First-principles data

Within r2SCAN+rVV10, K6O2S [C2/m] is found to have an enthalpy of formation of -1.2 eV atom⁻¹.
Within r2SCAN+rVV10, Cs2HgIn2Cl6 [P-1] is found to have a magnitude of the In quadrupole coupling constant of 292 MHz and a highest NQR transition frequency for In of 48.4 MHz.
Co5PdSe8 [F-43m] was studied in DFT (r2SCAN), where its Vzz at the Pd nucleus equals 0.00 ×10²¹ V/m².
Li4GdOsO6 [C2] was studied in r2SCAN shifted to the HSE06 gap, where its refractive index n (λ → ∞) equals 2.05, its ε∞ equals 4.19, its n at 589 nm equals 2.12, its Δn(λ → ∞) equals 0.086, its birefringence (λ = 589 nm) equals 0.086 and its Abbe value equals 17.
ReTcO6 [Fm-3m] was studied in DFT (r2SCAN), where its unscreened plasma energy of the conduction electrons equals 5.52 eV, its lowest plasmon energy equals 1.93 eV, its transparency bandwidth above the plasmon resonance equals 0.27 eV, its absorptance averaged over the solar spectrum in the opaque limit equals 39 %, its VLT (10 nm film) equals 83 % and its mean interband ε″ (800–2500 nm) equals 0.99.
Within hybrid DFT (HSE06), Tl3BiS3 [P21/m] is found to have a computed smallest valence-to-conduction band separation at the same k-point of 1.23 eV, a computed Eg (with SOC) of 0.87 eV and a computed minimum direct band gap with spin-orbit coupling of 0.94 eV.
Within DFT (r2SCAN), La2Co3RuP4 [P-4m2] is found to have a mean Bader effective charge QB of La of 1.53 e, a mean Bader effective charge QB of Co of -0.03 e, a mean Bader effective charge QB of Ru of -0.22 e and a mean Bader effective charge QB of P of -0.69 e.
Within DFT (r2SCAN), Sc4Zr [I4/m] is found to have a ⟨μ_spin(Zr)⟩ within atomic spheres of 0.31 Bohr magnetons.
Within r2SCAN+rVV10, Nb3ICl7 [P3m1] is found to have a magnitude of the I quadrupole coupling constant of 294 MHz and a highest NQR transition frequency for I of 88.2 MHz.
Within DFT (r2SCAN), VRu5Ga4 [P4/mmm] is found to have an average atomic basin volume of vanadium from Bader analysis of 8.9 Å3, an average atomic basin volume of ruthenium from Bader analysis of 16.4 Å3 and an average atomic basin volume of gallium from Bader analysis of 10.9 Å3.
Within DFT (r2SCAN), Ca5Ag2Ga [I4/mcm] is found to have a CIELAB lightness of 86, an a* value of 0.00, a b* of 0.00 and a C* (CIELAB color) of 0.00.
MgTiSn(PO4)3 [R3c] was studied in r2SCAN+U, where its K/G equals 2.36, its longitudinal elastic wave velocity (vl) equals 7.65 km s⁻¹, its transverse elastic wave velocity vt equals 3.98 km s⁻¹, its average sound velocity equals 4.46 km s⁻¹, its Debye temperature (ΘD) equals 571 K and its minimum phonon thermal conductivity equals 1.6 W/m·K.
Ba3MgW2O9 [C2] was studied in r2SCAN+U, where its G-modulus equals 77.2 GPa, its elastic modulus equals 196 GPa, its Poisson's ratio σ equals 0.27, its crystal density equals 7.76 g/cm³, its K equals 141 GPa and its universal anisotropy index A^U equals 0.06.
Within DFT (r2SCAN), Zn3In4 [P6/mmm] is found to have a PDOS(EF) of zinc 3d orbitals per eV per atom of Zn of 0.007, a PDOS(EF) of indium 5s orbitals per eV per atom of In of 0.12 and a PDOS(EF) of indium 5p orbitals per eV per atom of In of 0.33.
Mg2Am3Sb3O14 [R-3m] was studied in DFT (r2SCAN), where its valence-band effective DOS at 300 K equals 1.8e+20 per cm³, its energy separation to the next valence band of the same spin equals 0.00 eV and its absolute energy difference between the majority- and minority-spin VBMs equals 2.81 eV.
Within DFT (r2SCAN), Sc3Ru2Sn [P4/mmm] is found to have a ρλ along the worst axis of 21.5 ×10⁻¹⁶ Ω m².